First-principles data

Within DFT-r2SCAN, the hydrogen interstitial in Ca2Pd4Zn3 [Cmce] is found to have a binding energy of a single interstitial H atom of -0.07 eV, a volume change on inserting one H atom of 5.4 Å³ and a change in the cell's net magnetic moment due to a single hydrogen interstitial of 0.00 μ_B.

Within DFT-r2SCAN, the (100) surface of MnAl2O5 [Cmcm] is found to have a surface energy σ of 1.2 J m⁻².

CaRh5P3 [P4/nmm] was studied in DFT-r2SCAN, where its V/N equals 15 Å³/atom.

Within DFT-r2SCAN, a (001) slab of MoOsB4 [Pmma] (slab: large) is found to have a r2SCAN-calculated adsorption energy E_ads for H2O of -0.43 eV, a r2SCAN-calculated adsorption energy E_ads for NH3 of -1.17 eV and a ΔEad(H2O) − ΔEad(NH3) from DFT with r²SCAN of 0.75 eV.

Ag8CuMg15Ga7SnS32 [P1] was studied in r2SCANh, where its calculated band gap with SOC equals 1.88 eV, its crystal density equals 3.44 g/cm^3 and its signed distance to the hull of all other phases (positive above) equals 20 meV atom⁻¹.

Within DFT-r2SCAN, a (130) slab of BaMgCdTe3 [Cmcm] is found to have a surface energy σ of 0.3 J m⁻².

Within DFT-r2SCAN, a (010) slab of Zn2AlSiPSe4 [C222_1] is found to have a surface energy σ of 0.5 J m⁻².

Within GW (G0W0 from r2SCAN), YHf2VO8 [I-42m] is found to have a calculated band gap Eg of 4.5 eV.

Within DFT-r2SCAN, Cs3KIrSi22 [P4_2/mmc] is found to have an E_f of -0.1 eV per atom.

Within RPBE, a (0001) slab of Zr3Pb2C2 [P-3m1] (remark: on (0001), next to Pb) is found to have an Ea(H2O(g) dissociative adsorption, RPBE) of 1.84 eV, a RPBE energy of the H2O dissociation transition state relative to the gas-phase molecule and clean surface of 1.84 eV and a DFT-RPBE energy of side-by-side H2O dissociation products of 1.50 eV.

Within r2SCAN+rVV10, a (010) slab of Ag2HgGeTeS3 [Cm] is found to have a surface energy σ of 0.5 J m⁻².

CuGaAl2As2S2 [P-4m2] was studied in HSE06 with spin-orbit coupling, where its calculated band gap Eg equals 1.9 eV.